Computed values

crystal; symmetry; functional; remark; alloy formation enthalpy from the Cmcm parent compounds LaAl and LaGa [meV per atom]
La4AlGa3; C2/m, No. 12; LDA; doubtful: it includes the strain energy of another functional's geometry; -16.65